hybrid DFT (HSE06) gives RbNbO3 (rubidium niobium oxide) (P4mm) a calculated min. direct gap of 4.072 eV.

GW (G0W0 from r²SCAN) predicts that GeSn2S6 (R-3) has a calculated min. direct gap of 2.379 eV.

HISS+SOC gives GeSi6C7 (R3m) (using the SnSi6C7 cell parameters) a calculated min. direct gap of 4.661 eV.

HSE06+D3 gives SeOF2 (P21/m) (P = 2 GPa) a calculated min. direct gap of 5.642 eV.